Computed values

| crystal | symmetry | measured | functional | remark | ΔE_f [eV atom⁻¹] |
|---|---|---|---|---|---|
| ZnPd₅ | Cmmm | - | MS-PBEl | - | -0.23 |
| MgBi2S6 | C2/m | - | PBEsol | - | -0.41 |
| LaLuCu2O2Te2 | P4mm | - | PBEsol | - | -1.83 |
| PtHfGe | P6̄2m | - | PBEsol | - | -0.91 |
| Pd₂Nb | I4/mmm | - | r2SCAN | - | -0.40 |
| Ag₃AuHf₂ | P4mm | - | PBEsol | - | -0.21 |
| B3N2P | I-4m2 | - | GAM | - | -0.17 |
| AlInCuLiS₄ | I4̄ | - | PET-OMAD-S+D3(BJ) (machine-learned potential) | - | -0.95 |
| AgRbO₂ | Pmmm | - | r2SCAN | - | -0.78 |
| Al₅Rh₄Ru | P4/m | - | LDA | doubtful: it includes the strain energy of another functional's geometry | -1.03 |
| FeB-type lanthanum monosilicide | - | formation enthalpy -130 kJ/mol (298 K) | r2SCAN+rVV10 | - | -0.81 |
| CaLa2Te3 | P-3m1 | - | HSE06 | - | -1.82 |
| Co2Ga3 | P-3m1 | - | HSE06 | - | 0.00 |
| Ni₂RuCa₂ | Immm | - | TM | doubtful: it includes the strain energy of another functional's geometry | 0.09 |
| In5GaAs6 | P3m1 | - | PET-MAD-S 1.6 (machine-learned potential) | - | -0.37 |
| Pb₃SnSe₂Te₂ | R3m | - | rVV10 | - | -0.46 |
| Cu₂Ni₃Ba | P6/mmm | - | TM | - | 0.10 |
| Ga4Te5Se | Cm | - | PET-OMAD-S+D3(BJ) (machine-learned potential) | - | -0.20 |
| Ni₄Nb₄Si₃Ge | I4mm | - | PBEsol | - | -0.70 |
| Y2Co2RhGe | C2/m | - | vdW-DF-cx | doubtful: it includes the strain energy of another functional's geometry | -0.57 |
| LaMg | P4/nmm | LaMg (β-brass type, Pm-3m): formation enthalpy -24.3 kJ/mol, or -0.126 eV/atom (292 K) | revTPSS | - | -0.02 |
| In₃Cr₂NbHf₆ | Cmmm | - | r2SCAN | - | -0.08 |
| CoIr3Ni | Cm | - | HSE06 | doubtful | -0.05 |
| ordered PbS₀.₆Te₀.₄ | I4̄m2 | - | MACE-MPA-0 (machine-learned potential) | - | -0.31 |
| AlB2-type titanium diboride | P6/mmm | formation enthalpy -70 kcal/mol (298 K) | HSE06 | doubtful: it includes the strain energy of another functional's geometry | -1.16 |
| Ra3Sr3SO5 | Cm | - | PBEsol | - | -2.41 |
| Ag₃CaGe | P4mm | - | vdW-DF3-opt1 | - | -0.21 |
| ZrSi₂Ge | I4/mmm | - | r2SCAN+rVV10 | - | -0.14 |
| Al₂InNAs₂ | Immm | - | PBEsol+SOC | doubtful: it includes the strain energy of another functional's geometry | -0.17 |
| Ti3B4 | Immm | - | WC | doubtful: it includes the strain energy of another functional's geometry | -0.97 |
| RhAlF₆ | R3̄ | - | MS2 | doubtful: it includes the strain energy of another functional's geometry | -2.47 |
| MgGe₂S₂Se | I4/mmm | - | HSE06 | - | -0.55 |